Simulation summary

Cs2AuN3 [P4/mmm, tetragonal]
functional: r²SCAN+rVV10
net spin moment: 0.00 Bohr magnetons per atom

MgHfNi2Bi2 [P-4m2, tetragonal]
functional: r²SCAN+rVV10
cell volume per atom: 19.7 Å³/atom

KBF4 (potassium tetrafluoroborate) [I4_1/amd, tetragonal]
functional: r²SCAN+rVV10
ε(0): 3.5

La2(SO4)3 [C2/c]
functional: r²SCAN
formation energy: -2.34 eV/atom
expt.: formation enthalpy -939.8 kcal/mol, or -2.397 eV/atom (298 K, solution calorimetry)

Ta3Mo2Se2 [I4/mmm, tetragonal]
functional: vdW-DF3-opt2
formation energy: -0.41 eV/atom

NaBiTe2O8 [C2]
functional: PBEsol
net spin moment: 0.00 Bohr magnetons per atom

LiTe2Cl3 [C2/m, monoclinic]
functional: HSE06
calculated direct gap Eg^dir: 1.33 eV

BaB2O2(OH)2 [C2/m]
functional: HSE06
calculated band gap Eg: 3.95 eV

AuGeP [Cc, monoclinic]
functional: optB86b-vdW
formation energy: -0.15 eV/atom

Mo2Tc5BeB2 [P4/mbm, tetragonal]
functional: a learned potential, on a structure that the potential relaxed and DFT didn't
volume after relaxation with a machine-learning interatomic potential instead of DFT: 12.12 Å³/atom
energy of formation ΔEf from a machine-learned interatomic potential at the geometry optimized with that potential rather than DFT: -0.178 eV/atom
machine-learned force field energy above the hull of competing phases (MLFF-optimised geometry, not optimised by DFT): 128 meV per atom

Sr4SbBr5 [Immm]
functional: r²SCAN+rVV10 with independent particles and HSE06's gap, where absorption reaches 1 per μm
absorption onset (α = 1 μm⁻¹): 2.10 eV

LiSrBi2Br [Cmcm, orthorhombic]
functional: r²SCAN+rVV10
flat-surface solar absorptance: 35 %
plasmonic quality factor −ε1/ε2 at 633 nm: 2.53
633 nm reflectivity: 67 %
daylight transmittance at a film thickness of 10 nm: 81 %
absolute reflectance anisotropy between polarizations at 633 nm: 68 points

RbH4Cl5 [I-4]
functional: r²SCAN
net spin moment: 0.00 Bohr magnetons per atom

CaTl2Pb [P4mm, tetragonal]
functional: r²SCAN
flat-surface solar absorptance: 16 %
plasmonic quality factor −ε1/ε2 at 532 nm: 1.90
532 nm reflectivity: 80 %
daylight transmittance at a film thickness of 10 nm: 30 %
absolute reflectance anisotropy between polarizations at 532 nm: 1 points
principal plasma energy ratio ħω_p,mid/ħω_p,max: 0.89

YPd2Be3 [Amm2]
functional: r²SCAN
net spin moment: 0.00 Bohr magnetons per atom

SrPtSb-type BaPtAs
functional: r²SCAN
r2SCAN electron-phonon resistivity at 300 K in the lowest-resistivity direction: 37.58 uOhm cm
resistivity anisotropy ρ_max/ρ_min (r2SCAN): 15.77
resistivity due to phonon scattering at 77 K, calculated with Ziman's formula: 11.92 uOhm cm
temperature coefficient of resistivity (TCR) due to electron-phonon scattering at 300 K, calculated with r2SCAN: 0.34 % per K
r2SCAN Drude scattering time τ at 300 K: 4.6 fs
unscreened plasma frequency ωp from the r²SCAN functional: 4.41 eV